Simulation summary

r2SCAN gives a Ga dangling bond (backed by three N) with added OH near the interface of Si3N4 on the polar faces of Al0.25Ga0.75N (0.6 Å into the Al0.25Ga0.75N from interface 1, the metal face, (0001), of Al0.25Ga0.75N against Si3N4) (remark: one site in one model; the defect moves or rebonds away from this site; the site was built around H, so may be tight; a lower structure may be missing; the passivant also bonds to other atoms; its depth differs with its charge; not checked against measurements) a binding energy of OH (positive for bound) referenced to the free OH radical, EF at the conduction-band minimum of Al₀.₂₅Ga₀.₇₅N of 4.44 eV.